Calculated properties

| crystal | symmetry | case | method | remark | result |
|---|---|---|---|---|---|
| Mg$_{4}$NiAu$_{2}$(10$\bar{1}$0) | R$\bar{3}$m | slab thickness = 3.9 Å | DFT-PBEsol | - | surface energy 1.13 J/m2 |
| CaRhN | P4/mmm | - | PBEsol+DMFT | - | largest lasting moment of a d shell in the paramagnet 0.076 μB; largest instantaneous moment of a d shell 1.228 μB; mass enhancement of the quasiparticles 1.110 |
| ordered CdS$_{0.5}$Se$_{0.5}$(001) | Pmmn | slab thickness = 7.8 Å | DFT-PBEsol | - | density of states within about 0.2 eV of the Fermi level 0.086 states/eV per atom |
| Fe$_{5}$Co$_{4}$Ni | P4/m | - | TM | doubtful: it includes the strain energy of another functional's geometry | formation energy -0.07 eV/atom |